First-principles data

rearranged form of amorphous Si3N4 with NH2 and NH, then modified (added HF: 6.9 per nm²), recoil ejection of SiF2(NH2)(NH3) from the surface, kick along the outward normal to the group fragment of 1 Si, 2 F, 2 N and 5 H as a whole, which has 1 Si-N bond to the surface and whose Si lies 1.24 Å below the highest atom, 1.16 nm² cell at 0 K, one trajectory after a recoil of 7.98 eV, the departing fragment being the kicked atoms with any ligands that hung on them, less any that have broken away by r²SCAN molecular dynamics (remark: may be off, as the trajectory didn't conserve energy well; a learned potential made the glass) → greatest force pulling the departing fragment back 4.34 eV/Å, rise of the departing fragment at the greatest force 0.66 Å
a-Al2O3 with OH (reconstructed) + 1.8 HF nm⁻², recoil ejection of AlF2 from the surface, kick along the outward normal to the group AlF2 as a whole, which has 2 Al-O bonds to the surface and whose Al lies 1.68 Å below the highest atom, 1.11 nm² cell at 0 K, one trajectory after a recoil of 18.77 eV, the departing fragment being the kicked atoms with any ligands that hung on them, less any that have broken away by r²SCAN molecular dynamics (remark: may be off, as the trajectory didn't conserve energy well; a learned potential made the glass) → greatest force pulling the departing fragment back 4.86 eV/Å, rise of the departing fragment at the greatest force 4.91 Å
rearranged form of bare monoclinic HfO2(001), then modified (added HCl: 2.8 per nm²), recoil ejection of HfCl from the surface, kick along the outward normal to the group HfCl as a whole, which has 5 Hf-O bonds to the surface and whose Hf lies 2.05 Å below the highest atom, 1.06 nm² cell at 0 K, one trajectory after a recoil of 17.85 eV, the departing fragment being the kicked atoms with any ligands that hung on them, less any that have broken away by r²SCAN molecular dynamics → greatest force pulling the departing fragment back 5.44 eV/Å, rise of the departing fragment at the greatest force 2.75 Å
Si(111) surface capped with one H per outermost atom and then modified by adding HCl at an areal density of 2.6 nm⁻², recoil ejection of Si from the surface, kick along the outward normal to the Si atom and not to its ligands, which has 1 Si-Si and 3 Si-Cl bonds to the surface or its ligands and lies 0.82 Å below the highest atom, 1.15 nm² cell at 0 K, one trajectory after a recoil of 4.707 eV, the departing fragment being the kicked atoms with any ligands that hung on them, less any that have broken away by r²SCAN molecular dynamics → greatest force pulling the departing fragment back 1.44 eV/Å, rise of the departing fragment at the greatest force 0.09 Å